Calculated properties

Co-for-Zr substitution in a freestanding 1T-phase ZrSe$_{2}$ monolayer was studied in r²SCAN+rVV10 (remark: depends on the cell's size; a carrier spreads over the cell; a lower bound, as the guest's own compounds aren't counted; not checked against measurements), where its formation energy when neutral (Zr-rich, with Co from hcp Co) equals 5.15 eV and its formation energy when neutral (Se-rich, with Co from hcp Co) equals 0.66 eV.
Se at the S site of monolayer PdS$_{2}$ in the pentagonal phase (free-standing) was studied in rev-vdW-DF2 (remark: not checked against measurements), where its formation energy when neutral (from solid Se and α-S) equals 0.15 eV.
Within DFT-HSE06, C on S's site beside C on S's site across the layer in free-standing monolayer 2H-WS2 (remark: not checked against measurements) is found to have a formation energy when neutral (from graphite and α-S) of 7.39 eV.
Within r²SCAN+rVV10, Sn_ad on free-standing ML InSe (remark: not checked against measurements) is found to have a formation energy when neutral (from α-Sn) of 2.22 eV.
Within r²SCAN+rVV10, interstitial Cl inside the layer in free-standing monolayer ZrNCl (β) (remark: the same atoms are lower as another defect; not checked against measurements) is found to have a formation energy when neutral (from Cl2 gas) of 4.50 eV.
interstitial Mo inside the layer of free-standing monolayer MoSi$_{2}$N$_{4}$ was studied in DFT-HSE06 (remark: the same atoms are lower as another defect; not checked against measurements), where its formation energy when neutral (from bcc Mo) equals 8.46 eV.
Within r²SCAN+rVV10, Al_W with an adjacent Se vacancy in freestanding single-layer 2H-WSe$_{2}$ (remark: a lower bound, as the guest's own compounds aren't counted; not checked against measurements) is found to have a formation energy when neutral (W-rich, with Al from fcc Al) of 3.33 eV and a formation energy when neutral (Se-rich, with Al from fcc Al) of 2.52 eV.
Zn on the Sn site with a neighbouring S vacancy in a free-standing 1T-SnS$_{2}$ monolayer was studied in DFT-HSE06 (remark: not checked against measurements), where its formation energy when neutral (from hcp Zn, α-Sn and α-S) equals 1.06 eV.
an adatom of B on free-standing monolayer 2H-MoTe2 was studied in rev-vdW-DF2 (remark: the same atoms are lower as another defect; not checked against measurements), where its formation energy when neutral (from α-B) equals 3.43 eV.
substitutional Si on the Sn site in a freestanding puckered SnSe monolayer was studied in DFT-HSE06 (remark: a lower bound, as the guest's own compounds aren't counted; not checked against measurements), where its formation energy when neutral (Sn-rich, with Si from diamond-structure Si) equals 1.01 eV and its formation energy when neutral (Se-rich, with Si from diamond-structure Si) equals 0.22 eV.
Ti_W in free-standing monolayer 2H-WTe$_{2}$ was studied in rev-vdW-DF2 (remark: not checked against measurements), where its formation energy when neutral (from hcp Ti and bcc W) equals -1.07 eV.
Within rev-vdW-DF2, Sb on Se's site in free-standing monolayer 1T-SnSe2 (remark: depends on the cell's size; a lower bound, as the guest's own compounds aren't counted; not checked against measurements) is found to have a formation energy when neutral (Sn-rich, with Sb from solid Sb) of 0.47 eV and a formation energy when neutral (Se-rich, with Sb from solid Sb) of 0.87 eV.